{"formula": "β-Ga2O3", "sg": "C2/m", "case": "Ir on Ga's site, charge +1, spin 1/2, on the Ga site with 6 O at a mean 2.00 Å, about Cs symmetry, nucleus: Ga with 6 O at 1.92 to 2.10 Å, 3.1 Å from the atom with the most spin, mean of 2 alike", "xc": "r²SCAN on HSE06 geometries", "nuclear quadrupole coupling constant (NQCC) of gallium-69 [MHz]": 11.3, "spin-up minus spin-down electron count in the atom's Voronoi cell [electrons]": -0.001}
{"formula": "cubic cobalt disilicide", "sg": "Fm-3m", "case": "Be(Si) center, rich limits set by the pure elements or spontaneous vacancies, ignoring other compounds", "xc": "PBEsol on r²SCAN geometries", "remark": "not checked against measurements", "Be impurity formation energy in the Co-rich limit, referenced to bulk Be [eV]": 0.34, "Be impurity formation energy in the Si-rich limit, referenced to bulk Be [eV]": 1.21}
{"formula": "hydroxyl-terminated monoclinic-phase ZrO₂(001) carrying 7.5 bridging OH groups per nm², after 0.9 OH groups per nm² were each replaced by one F", "case": "1.07 nm² cell", "xc": "HSE06//r²SCAN+rVV10", "HOMO level of the slab's upper half relative to vacuum [eV]": -7.98, "conduction band minimum of the slab's upper half relative to vacuum [eV]": -2.46}
{"formula": "cubic zirconium(III) nitride", "sg": "Fm-3m", "case": "free-standing wire, 1.07 nm across and running along [110],, 24 atoms per repeat, as Zr12N12", "xc": "r2SCAN meta-GGA", "remark": "magnetic here, unlike the bulk, perhaps spuriously", "maximum atomic magnetic moment [Bohr magnetons]": 0.49, "lowest signed atom-resolved magnetic moment (positive along the largest moment) [Bohr magnetons]": -0.46, "net total of the atom-resolved magnetic moments (24-atom cell) [Bohr magnetons]": 0.15}
{"formula": "amorphous 4:2:3 indium-gallium-zinc oxide", "case": "O atom (neighbours Zn at 2.03 Å (which has 4 O), Zn at 2.09 Å (4 O), In at 2.10 Å (6 O), In at 2.20 Å (6 O)), defect-free, quenched sample 5, 1 eV broadening, energy scale calibrated to ZnO's measured peak", "xc": "LAK with a full core hole on r²SCAN geometries", "remark": "such values missed their lab check; a learned potential made the glass", "onset energy of the oxygen K-edge NEXAFS spectrum at the 0.25 Mb level [eV]": 531.75, "O K-edge XAS intensity-weighted average energy (IWAE, 528–548 eV) [eV]": 538.22, "O K-edge NEXAFS peak position (1st of 2) [eV]": 533.8, "absorption peak position E_peak at the O K edge (peak 2 of 2) [eV]": 538.1}
{"formula": "gaseous MoSCl4", "case": "name: tetrachlorosulfidomolybdenum", "xc": "binary-encounter-Bethe (BEB) theory on G0W0 levels//ωB97X-D3(BJ)", "remark": "not checked against measurements", "total electron ionization (EI) cross-section maximum [Å²]": 22.3, "electron energy at the ionization cross section maximum [eV]": 68}
{"formula": "cubic diamond (carbon)", "case": "S(C)–N(C) pair, charge 0, spin 1/2, about Cs symmetry, nucleus: C with 4 C at 1.51 to 1.55 Å, 3.95 Å from the atom with the most spin", "xc": "HSE06 hybrid DFT", "remark": "this charge is never the stable one", "A_iso(¹³C) [MHz]": 36.3, "dipolar part of the ¹³C hyperfine interaction, (A∥ − A_iso)/2 [MHz]": 1.16, "spin-up minus spin-down electron count in the atom's Voronoi cell [electrons]": 0.014, "l = 0 projected spin population in the atom's PAW sphere [electrons]": 0.005, "p-orbital spin population in the atom's PAW sphere [electrons]": 0.007}
{"formula": "perovskite (SrZrO₃)_8 cell with Mg occupying 1 and Nb occupying 2 of the Zr positions", "case": "lowest arrangement found, stress-free, space group P-1, pseudocubic axes a ≤ b ≤ c", "xc": "DFT (PBEsol)", "remark": "the same calculation in r2SCAN+rVV10 missed its lab check", "frequency of the soft mode polarized along a [cm^-1]": 88, "soft-mode frequency (E ∥ b) [cm^-1]": 80, "frequency of the soft mode polarized along c [cm^-1]": 94, "soft-mode dielectric strength normalised to the sum over all polar phonons (E ∥ a)": 0.15, "b-axis soft-mode contribution normalized to the b-axis ionic dielectric constant": 0.16, "soft-mode fraction of the ionic dielectric tensor component ε_ion,cc": 0.13}
{"formula": "hexagonal hafnium metal", "sg": "P6₃/mmc", "case": "Cl interstitial migration", "xc": "r2SCAN meta-GGA", "remark": "not checked against measurements", "3D migration energy barrier Em without zero-point correction [eV]": 2.21, "ZPE-corrected migration barrier for 3D diffusion [eV]": 2.18}
{"formula": "elemental silicon", "case": "Crᵢ–In(Si) pair, charge 0, spin 5/2, about C3v symmetry, nucleus: Si with 4 Si at 2.35 to 2.36 Å, 4.5 Å from the atom with the most spin, mean of 3 alike", "xc": "r²SCAN on HSE06 geometries", "remark": "the isotropic part lacks core polarization", "²⁹Si Fermi contact term [MHz]": -3.03, "anisotropic ²⁹Si hyperfine constant b (A∥ = a + 2b) [MHz]": -0.15}
{"formula": "gallium monoarsenide", "case": "V(As)–Mg(Ga) pair, charge +1, spin 1/2, about C3v symmetry, nucleus: Mg with 3 As at 2.55 to 2.56 Å, part of the defect, 4.09 Å from the atom with the most spin", "xc": "PBEsol on HSE06 geometries", "remark": "this charge is never the stable one; not fully relaxed", "CQ(²⁵Mg) [MHz]": 15.8, "spin-up minus spin-down electron count in the atom's Voronoi cell [electrons]": 0.128}
{"formula": "amorphous 1:4:1 indium-gallium-zinc oxide", "case": "O atom (bonded to 2 Ga and 1 Zn at 1.87 to 1.90 Å), defect-free, quenched sample 5", "xc": "LAK on r²SCAN geometries", "remark": "such values missed their lab check; a learned potential made the glass", "¹⁷O C_Q [MHz]": 6.49}